Calculated properties

With r2SCAN, we obtain for CuSnSbO6 (space group P42nm) a maximum sphere-projected spin moment of 1.05 μ_B and an energy of the lowest competing magnetic order relative to the lowest altermagnetic order of -53 meV per magnetic atom.
Calculations on AgCuRuF$_6$ (space group P4$_2$nm, tetragonal) with r2SCAN yield a maximum sphere-projected spin moment of 0.93 μ_B and an energy of the lowest competing magnetic order relative to the lowest altermagnetic order of -25 meV per magnetic atom.
With r²SCAN+U+rVV10, we obtain for Fe$_2$VBr$_8$ (space group C2/m, monoclinic) a maximum sphere-projected spin moment of 3.81 μ_B.
With r²SCAN+U, we obtain for Ag$_2$NiSnF$_8$ (space group P2/m, monoclinic) a maximum sphere-projected spin moment of 1.71 μ_B.
Calculations on Zn$_3$Cr$_4$(PO$_4$)$_6$ (space group P$\bar{1}$, triclinic) with r²SCAN+U yield a maximum sphere-projected spin moment of 2.37 μ_B.
Calculations on Mg$_2$MnSbO$_6$ (space group P1, triclinic) with r²SCAN+U yield a maximum sphere-projected spin moment of 3.35 μ_B.
With r2SCAN, we obtain for Ti$_8$VGe$_2$ (space group C2/m, monoclinic) a maximum sphere-projected spin moment of 1.70 μ_B.
With r²SCAN+U, we obtain for MgZnMnF6 (space group P-31c) a maximum sphere-projected spin moment of 4.31 μ_B, an average spin splitting in the highest 1 eV of occupied states of 0.004 eV, a splitting between spin-up and spin-down bands averaged over the bottom 1 eV of empty states of 0.002 eV and an energy of the lowest competing magnetic order relative to the lowest altermagnetic order of 0.2 meV per magnetic atom.
With r²SCAN+U, we obtain for TiNbO4 (space group P-1) a maximum sphere-projected spin moment of 0.66 μ_B.
With r²SCAN+U, we obtain for PbCdNiO$_4$ (space group Imma, orthorhombic) a maximum sphere-projected spin moment of 1.70 μ_B and an energy of the lowest competing magnetic order relative to the lowest altermagnetic order of -7.6 meV per magnetic atom.
Calculations on Ba$_2$FeScO$_5$ (space group P2$_1$/m, monoclinic) with r²SCAN+U yield a maximum sphere-projected spin moment of 3.68 μ_B.
Calculations on Ca3La2Ir3O14 (space group C2/m) with r2SCAN yield a maximum sphere-projected spin moment of 0.94 μ_B.